formula	case	functional	result
gaseous SnMe3(NEt2)	name: (diethylamido)trimethyltin	ωB97M-V//ωB97X-D3(BJ)	N 2p character of the orbital vacated on vertical ionization 71 %; C 2p character of the orbital vacated on vertical ionization 12 %; H 1s character of the orbital vacated on vertical ionization 11 %; r$_{rms}$ (ionized orbital, vertical ionization) 1.7 Å
gaseous GaH2(NMe2)	name: (dimethylamido)dihydridogallium	ωB97M-V//ωB97X-D3(BJ)	N 2p character of the orbital vacated on vertical ionization 69 %; H 1s character of the orbital vacated on vertical ionization 18 %; Ga 4p character of the orbital vacated on vertical ionization 8 %; r$_{rms}$ (ionized orbital, vertical ionization) 1.5 Å
gaseous InMe2(NHMe)	name: dimethyl(methylamido)indium	ωB97M-V//ωB97X-D3(BJ)	N 2p character of the orbital vacated on vertical ionization 80 %; H 1s character of the orbital vacated on vertical ionization 11 %; In 5p character of the orbital vacated on vertical ionization 6 %; r$_{rms}$ (ionized orbital, vertical ionization) 1.4 Å
gaseous W(NtBu)2(NMe2)2	name: bis(tert-butylimido)bis(dimethylamido)tungsten (BTBMW)	ωB97M-V//ωB97X-D3(BJ)	N 2p character of the orbital vacated on vertical ionization 81 %; H 1s character of the orbital vacated on vertical ionization 14 %; r$_{rms}$ (ionized orbital, vertical ionization) 2.5 Å